Q: What does HSE06 give for SnCu3O4 (Pmm2)?
A: The calculated band gap is 0.00 eV.

Task: estimate the B1WC result for Ge4SeTe3 (Pm) (remark: doubtful: the step to a band edge, which was taken from another method's bands, may not hold here).
Answer: calculated band gap 0.91 eV

Task: estimate the DD-RSH-CAM result for Cs4Rb4ZnHgBi4 (C2/m).
Answer: calculated band gap 1.36 eV

Task: estimate the LDA (VWN) result for Sr2CoVO6 (Fm-3m) (remark: doubtful: the gap is so narrow that the bands may be crossed or inverted).
Answer: calculated band gap 0.06 eV

Q: What does HSE06 give for InGa3AsPSb2 (I212121)?
A: The calculated band gap is 0.66 eV.

Q: What does GGA-PBEsol give for CsRbK2Pt2Te4 (C2) (+0.5% biaxial strain in the (010) plane)?
A: The calculated band gap is 0.85 eV.

Task: estimate the r²SCAN result for Zr2W3TiC6 (P4mm) (under biaxial strain of +2% in the (100) plane, other dimensions fixed).
Answer: calculated band gap 0.00 eV

Q: What does RS-DDH give for C13H10N4Te5 (C2) ((010)-plane biaxial strain: +0.75%)?
A: The calculated band gap is 2.52 eV.

Q: What does HSEsol give for Na3ReO4 (Imm2)?
A: The calculated band gap is 3.13 eV.

Q: What does GGA-PBEsol give for MgCd3Te4 (I-42m) ((110)-plane biaxial strain: -1.5%)?
A: The calculated band gap is 1.04 eV.

Q: What does WC give for Al2Te3 (R-3c) (remark: doubtful: the gap is so narrow that the bands may be crossed or inverted)?
A: The calculated band gap is 0.05 eV.
In the lab, Al2Te3 (phase not stated) shows a band gap of 2.5 eV.

Task: estimate the B1WC result for SrSnSe2 (Cm).
Answer: calculated band gap 1.06 eV

Q: What does HSE06 give for Nb2MoNi (Fm-3m)?
A: The calculated band gap is 0.00 eV.

Task: estimate the r²SCAN result for D022 VAl3 ([100]–[001] shear strain: +1.2%).
Answer: calculated band gap 0.00 eV

Task: estimate the GGA-PBEsol result for Cs3NbO2S2 (Imm2) (cell parameters taken from Cs3VO2S2).
Answer: calculated band gap 3.09 eV

Q: What does BLYP give for Ir3Te4 (R-3m) (+1.6% biaxial strain in the (11-20) plane, other dimensions held)?
A: The calculated band gap is 0.00 eV.